Compound & Symmetry & System & measured & Theory & Result \\
\hline
monoclinic ZrSSe & Cm, No. 8 & - & - & DFT-PBEsol & theoretical density 4.685 g/cc; mean NN distance 2.590 Å; a 12.72 Å; unit cell dimension b 7.400 Å; cell parameter along the c axis 7.398 Å; ∠(a, c) of the conventional cell 124.5 ° \\
tetragonal PtRu & P4/mmm, No. 123 & - & - & DFT-PBE & volume 15 Å3/atom \\
orthorhombic Ni5Pt4Fe2Mn & Pmmm, No. 47 & uniaxial strain ε = -1% along [100] & - & DFT-PBEsol & maximum first-shell bond length around manganese 2.612 Å; mean ε_trans 0.369 % \\
PdNi2 & Immm & no spin & - & DFT-PBE & volume 12 Å3/atom \\
CuAu-ordered GaAlAs2 & - & - & - & WC & calculated electronic band gap 0.8 eV \\
rhombohedral antimony & - & - & Sb (amorphous): band gap 0.1 eV & TPSS & calculated electronic band gap 0.0 eV \\
CsCl-type CdLu & - & - & - & DFT (r2SCAN) & density of states N(E) averaged over approximately EF ± 0.2 eV 0.648 states/eV per atom; Fermi velocity averaged over the Fermi surface 5.822 10⁵ m/s \\
Hg2PCl & P3m1 & - & - & PBE+D3(BJ) & formation energy per atom -0.1 eV atom⁻¹ \\
tetragonal HZO & I4_1/a, No. 88 & uniaxial strain ε = +0.5% along [001] & - & DFT (r2SCAN) & energy relative to the unstrained structure 0.181 meV atom⁻¹; applied uniaxial stress (σ > 0 for tension) 1.498 GPa \\
orthorhombic AlGaTlSb3 & Imm2, No. 44 & - & - & SevenNet-0 (machine-learned potential) & bulk modulus K 43 GPa \\
hexagonal VBaSe3 & - & (0001) in-plane biaxial strain of -1.5% & - & DFT-PBE & strain perpendicular to the (0001) plane 1.007 % \\
InGaSeTe & R3m & - & - & RPBE+D3 & volume 31 Å3/atom \\
Ta3CN2 & Amm2 & - & - & PET-OMat-S (machine-learned potential) & volume 12 Å3/atom \\
rhombohedral Al4P3As & R3m, No. 160 & uniaxial strain ε = -0.5% along [11-20] & - & WC & reciprocal of the direction-averaged inverse hole effective mass 0.383 m_e \\
RbMgInP2 & P-4m2 & - & - & DFT-PBEsol & me* 0.19 m_e \\
cubic BST50 & Fm-3m, No. 225 & uniaxial strain ∥ [111]: +3%, transverse dimensions constant & Ba0.5Sr0.5TiO3 (alloy, Pm-3m): optical gap 3.2 eV (film, spin-coated at 8000 rpm on Si, annealed at 850 C, Tauc plot from reflectance) & hybrid DFT (HSE06) & calculated electronic band gap 3.2 eV \\
tetragonal Cd4AuRh & I422, No. 97 & - & - & DFT-PBEsol & volume 20 Å3/atom \\
monoclinic Al4S3Se3 & P2/m, No. 10 & uniaxial strain ε = -1.5% along [100] & - & PBE+D3(BJ) & a 6.066 Å; unit cell dimension b 3.574 Å; cell parameter along the c axis 9.033 Å; theoretical density 3.741 g/cc; mean NN distance 2.386 Å; shortest Se–X distance (X in the first shell) 2.430 Å \\
hexagonal Al3Co2Sm & P6/mmm, No. 191 & +1.5% (0001) biaxial strain, out-of-plane dimension fixed & - & DFT-PBEsol & calculated electronic band gap 0.0 eV \\
Cu4S2SeTe & P3m1 & - & - & PET-MAD-S 1.6 (machine-learned potential) & volume 20 Å3/atom \\
InGa3P3As & Cm & - & - & GFN1-xTB (tight binding) & volume 23 Å3/atom \\
rhombohedral Ge7SeTe6 & R3, No. 146 & (0001) in-plane biaxial strain of -3.6% & - & DFT (r2SCAN) & strain perpendicular to the (0001) plane 6.795 % \\
cubic Co5CuTe8 & F-43m, No. 216 & - & - & DFT-PBEsol & volume 20 Å3/atom \\
monoclinic Pt3TiSi3Ge & Pm, No. 6 & - & - & MACE-MPA-0 (machine-learned potential) & GH 50.31 GPa; E_Hill 135.1 GPa \\